Calculated properties

Compound	Symmetry	Case	Theory	Result
tetragonal IrMnCaGe₂	I-4m2	Ni_Ir, Ni doping level: 11.1%	vdW-DF2	density of states within about 0.4 eV of the Fermi level 0.543 states/eV per atom; spin polarisation near the Fermi level -27.92 %; net spin moment of the cell 21.12 μB; largest spin moment on one atom 2.447 μB
monoclinic Ga₂Hf₅C₃	C2/m	P_C (site 2 of 2), substitution level 1/9	HSE06	substitution energy 0.6 eV